DFT results

According to PBEsol on HSE06 geometries, interstitial H (charge +1; 0.1 Å into the amorphous SiO2 from the interface at the C face (000-1) of 4H-SiC; nearest its centre are H at 0.0 Å, N at 1.0 Å and O at 2.3 Å) in a stack of nitrided SiO₂ on the 4H-SiC{0001} faces (remark: atoms' shifts narrowly missed their lab check; one small model of the interface) has a defect-induced initial-state ΔEB(C 1s) for one atom at a distance of 3.1 Å from the defect center of 0.55 eV, a defect-induced initial-state ΔEB(O 1s) for one atom at a distance of 3.2 Å from the defect center of 0.47 eV, a defect-induced N 1s BE shift without final-state effects (mean of 2 atoms 3.2 Å from the defect center) of 0.56 eV, a defect-induced C 1s BE shift without final-state effects (mean of 2 atoms 3.2 Å from the defect center) of 0.54 eV, a defect-induced initial-state ΔEB(Si 2p) for one atom at a distance of 3.2 Å from the defect center of 0.55 eV and a defect-induced initial-state ΔEB(N 1s) for one atom at a distance of 3.3 Å from the defect center of 0.56 eV. According to rev-vdW-DF2, Ru(chd)(CO)3 adsorbed on Ru(10-15) precovered with 5.9 O per nm² (1.69 nm² cell, chd: 1,3-cyclohexadiene) (remark: a ligand is bound by another atom than usual; the layer rearranges into a higher form than its reference, and a lower one may exist; an adsorbed state may be short-lived; the search may have missed a lower arrangement of the layer) has a net charge of the adsorbed species by Bader analysis of -0.62 e, a change in surface work function after adsorption of -0.83 eV and a highest harmonic vibrational frequency of the adsorbate of 3106 cm-1. According to DFT-HSE06, Mn on Zr's site in monoclinic ZrO2 (P21/c) (charge -1, spin 2, about C1 symmetry, nucleus: Mn with 6 O at 1.89 to 2.28 Å, part of the defect and with the most spin) (remark: transition-metal guests' couplings missed their lab check; the orbital term is left out, and may be large) has a ⁵⁵Mn A-tensor principal component (smallest in magnitude) of -66.2 MHz, an intermediate-magnitude principal value of the ⁵⁵Mn hyperfine tensor of -150 MHz, a strongest principal component of the manganese-55 hyperfine interaction of -165 MHz and a core-polarization contribution to the ⁵⁵Mn isotropic hyperfine constant of -248 MHz. According to B3LYP-D4/C-PCM with no outer waters, aqueous-phase [NbO(HSO₄)(SO₄)(H₂O)₃] (pentagonal bipyramidal, singlet, ligand bound by 3 sulfuryl O, protonated at sulfuryl O; ligand, in any protonation state: sulfate) has an O-H bond distance (most positive H) of 0.974 Å, an E_ZPE of 331.3 kJ mol⁻¹ and a Nb coordination number of 7. According to RPBE//rev-vdW-DF2, the reaction Al(N(CH3)2)I2* → Al(N(CH3)2)I* + I* on Al/Cu-terminated η2-CuAl(001) (axes b < c < a) (remark: this method puts whole depositions too far uphill) has a surface reaction energy ΔE, each adsorbate in its own cell of -0.19 eV. At the r2SCAN+rVV10 level, a shorted capacitor of tetragonal (P4mm) PbTiO₃ (001) on SrO-ended SrRuO₃(001) and under Pt(001) (N = 17 cation planes, TiO₂ termination, cubic-perovskite SrRuO₃ and fcc Pt strained into registry with the film, abrupt monodomain model, down-polarized) (remark: not checked against measurements; carriers spilled into the film in r2SCAN+rVV10, so barriers and fields reflect a pinned band edge, not the interface) shows a zero-field polarization Pz of the local structure in the middle of the film of 73.5 μC/cm2 and a mid-film electric displacement of 71.6 μC/cm2. At the r2SCAN with half a core hole level, an O atom (neighbours Ga at 1.83 Å (which has 4 O), Zn at 1.90 Å (3 O), In at 2.10 Å (5 O); 2.88 Å from the defect) at an O vacancy (charge +2; the missing O was bonded to 2 Ga and 1 Zn; nearest metals Ga at 2.5 Å, Ga at 2.9 Å, Zn at 3.0 Å, Ga at 3.6 Å and In at 3.8 Å) in InGaZnO₄ (amorphous, low density, 4.75 g/cm³) (remark: such values missed their lab check; a learned potential made the glass) shows an O K-edge onset energy relative to that of the same atom in the defect-free cell of 0.66 eV and an O K-edge absorption centroid shift relative to the same atom without the defect of 0.00 eV. At the DFT-r2SCAN level, polar orthorhombic (Pca21) HfO2 with Si on 6.25% of the cation sites and Sn on 6.25% of the cation sites (stress-free, one quasi-random Hf28Si2Sn2O64 cell, uniform polarization reversal with oxygen crossing the cation planes, through Pbcm) (remark: the same calculation in r2SCAN+rVV10 missed its lab check; the polar phase is strongly distorted; real films switch at far lower fields) shows an ideal coercive field from the steepest point of the switching energy profile, forward of 22.7 MV/cm and an intrinsic coercive field from the maximum slope of the switching path, backward of 23.8 MV/cm.